DFT results

With DFT-LDA, we obtain for the (001) surface plane of SrCaSi (strontium calcium silicide) (space group Pnma, #62) (9.1 Å thick) an ionization potential of 2.66 eV.
Calculations on a 2D sheet of Hf3S5Te with r2SCAN+rVV10 yield an ionization potential of 5.33 eV.
With DFT (PBEsol), we obtain for a (11-20)-oriented GaInPSb surface (space group P3m1, #156) (6.3 Å thick) an ionization potential of 5.10 eV.
With HSE06@PBE, we obtain for a (001)-oriented rutile-type MgF2 surface (7.7 Å thick) an ionization potential of 9.68 eV.
With DFT-LDA, we obtain for the (10-10) surface of wurtzite GaSb (space group P63mc) (14.9 Å film) an ionization potential of 4.56 eV. In the lab, GaSb (F-43m) shows an ionisation energy of 4.76 eV.
Calculations on a 2D sheet of GeTe with BLYP yield an ionization potential of 3.75 eV.
Calculations on a (110)-oriented ordered Mg0.5Cd0.5Se surface (space group I-42d, #122) (8.5 Å thick) with PBE+D3 yield an ionization potential of 6.03 eV.
Calculations on a (11-20)-oriented ordered Ga0.5Al0.5Sb surface (space group R3m, #160) (8.8 Å thick) with DFT-LDA yield an ionization potential of 4.85 eV.
Calculations on a 2D sheet of alpha-SnO (space group P4/nmm, #129) (1 layer thick) with r2SCAN+rVV10 yield an ionization potential of 5.82 eV. When SnO (P4/nmm) is measured, the ionisation energy is 4.65 eV (film, p-type, measured in air, photoelectron spectroscopy in air).
With DFT-LDA, we obtain for a (11-20) surface slab of NaYF4 (sodium yttrium fluoride) (around 8 Å thick, {110} surface in the parent cubic setting, substitutional Sc on the outermost Y sites) an ionization potential of 8.50 eV.
With HSE06@PBE, we obtain for a (110)-oriented chalcopyrite GaAgS2 surface (8.0 Å thick) an ionization potential of 6.78 eV.
With HSE06@PBE, we obtain for a (11-20)-oriented ordered SnSe0.5Te0.5 surface (space group R-3m, #166) (8.7 Å thick) an ionization potential of 4.79 eV.
Calculations on the (010) surface plane of Al5GaSb6 (aluminum gallium antimonide) (space group Cm, #8) (6.6 Å thick) with r2SCAN meta-GGA yield an ionization potential of 5.05 eV.
Calculations on a neutral Bi-on-Sc antisite defect (Bi_Sc) in a sheet of ScGeBiTe4 (supercell of 28 atoms) with r2SCAN meta-GGA (remark: doubtful) yield an ionization potential of 5.91 eV.
Calculations on the (11-20) surface plane of NaBiS2 (sodium bismuth sulfide) (space group R-3m, #166) (4.0 Å thick) with WC yield an ionization potential of 4.87 eV.
Calculations on a (110)-oriented intermetallic TiCoBi surface (space group F-43m, #216) (10.5 Å thick) with LAK yield an ionization potential of 4.25 eV.